Computed values

compound, space group, system, functional, remark, result
SrCu2SbF8, P-1, -, DFT-HSE06, -, magnetic moment 0.08 μB per atom
PdV5, C2/m, -, PET-OMAD-S (machine-learned potential), -, E_f -0.12 eV per atom
Tl2Co2Ir2ZrHf, P-4m2, -, MACE-MPA-0 (machine-learned potential), without LO-TO splitting, ω_max(Γ) 185 cm-1
AlCoCuMn, F-43m, -, DFT-HSE06, -, minimum optical phonon frequency ω_min at the Γ point (imaginary modes negative) 180.8 cm-1
ZnCd3S3Te, P3m1, at 3 GPa, DFT-HSE06, -, a 4.111 Å; c 13.67 Å; mass density 5.199 g/cm³; average distance from each atom to its closest neighbor 2.478 Å; shortest Cd–neighbor distance in the first coordination shell 2.491 Å; distance from cadmium to the furthest atom in its first coordination sphere 2.767 Å
Ti3VS6, R-3, -, DFT-HSE06, -, D(E) averaged from about 0.2 eV below to about 0.2 eV above EF 0.283 states/eV per atom; spin polarization near the Fermi level -8.06 %; largest atomic spin magnetic moment 2.112 Bohr magnetons
AgCuAlInS4, I-4, -, HSE03, -, theoretical minimum direct band gap 1.517 eV
CO2, P42/mnm, -, sX-LDA, doubtful, hole effective mass (harmonic mean over directions) 3.240 m_0
Sn4AtI7, Cm, on the lattice of Pb4AtI7, DFT (LDA), -, theoretical minimum direct band gap 1.476 eV
ordered Ag2Al0.5Ga0.5, Pmc21, -, DFT-r2SCAN, -, E_f -0.01 eV per atom
ReV, P21/m, +4.5% shear strain between [010] and [100], BLYP, -, D(E) averaged from about 0.2 eV below to about 0.2 eV above EF 0.647 states/eV per atom; Fermi velocity averaged over the Fermi surface 5.193 10⁵ m/s
CdSr2RhO5, Immm, -, DFT-HSE06, doubtful: it includes the strain energy of another functional's geometry, E_f -1.60 eV per atom